Formula & Space group & Case & Method & Result \\
\hline
Sr2MgPd4Si3 & P-4m2 & Pb substituting for Si (4-fold site), 1 in 12 & r2SCAN meta-GGA & mean density of states in a window of roughly ±0.4 eV centred on E$_{F}$ 0.483 states/eV per atom \\
GaPd$_{2}$Y$_{2}$ & #127 & - & HSE06 hybrid DFT & mean density of states in a window of roughly ±0.4 eV centred on E$_{F}$ 0.452 states/eV per atom \\
PtCo$_{3}$Sc$_{2}$ & #166 & - & r2SCAN meta-GGA & mean density of states in a window of roughly ±0.4 eV centred on E$_{F}$ 0.632 states/eV per atom; spin polarization near the Fermi level -36.77 %; max. atomic spin moment m$_{s}$ 1.504 μB \\
Ga$_{2}$Au$_{3}$Pd$_{3}$ & #189 & $\mathrm{Ni_{Pd}}$, sublattice concentration 1/9 & r2SCAN meta-GGA & mean density of states in a window of roughly ±0.4 eV centred on E$_{F}$ 0.385 states/eV per atom \\